Simulation summary

## Cd3(OH)BrCl4 [R-3m], (0001) surface
band alignment in G0W0 (on r2SCAN's bands) results
ionisation energy by G0W0: 9.82 eV
electron affinity by G0W0: 6.79 eV

## GdAg$_8$Hg$_{15}$BeB$_7$Se$_{32}$ [P2]
r2SCAN+rVV10 results
formation energy: -0.25 eV per atom

## Na2SrGeSb2(PO4)6 [R3]
HSE06 results
theoretical least direct gap: 4.24 eV

## TaPt5Zn [P4/mmm]
r2SCAN with the RPA's correction results
mean energy of a set of vacancies with the RPA's correction: 1.73 eV

## Cd2Au2O7 [Fd-3m]
r2SCANh results
net magnetic moment: 0.00 μB per atom

## lithium cuprate [Immm], (101)-oriented surface
r2SCAN+U+rVV10 results
ionization potential: 3.66 eV

## SrGa2O4 [Pnma]
r²SCAN results
binding energy of a hydrogen-like donor: 22.3 meV
orbital radius of a hydrogen-like donor: 21.1 Å
static permittivity that screens a point charge: 15.2

## Pd$_{16}$B$_3$ [C2/c], (310)-oriented surface
r²SCAN results
surface energy: 1.59 J/m²